DFT results

r2SCAN+rVV10 gives one Ga atom on free-standing pristine monolayer 1H-MoSe2 (where it lands) (remark: the spin state depends on the k-mesh) a Hirshfeld moment of Ga of 0.01 μB and a net spin moment of 1 μB.